DFT results

compound & space group & functional & V/N [A^3/atom] \\
\hline
Fe5Al2Si & I4/mmm & r2SCAN meta-GGA & 11.9 \\